Pb5SSeTe3 [R3m]; DFT-PBEsol (remark: without LO-TO splitting); ω_max(Γ): 187 1/cm
Sc2N [R-3m, No. 166]; DFT-PBEsol; formation energy: -1.40 eV per atom
CrNi2 [P63/mmc, No. 194]; DFT-PBEsol; formation energy: 0.05 eV per atom
GaAl3PBi3 [Cm]; HSE12s; V/N: 28.5 Å³ per atom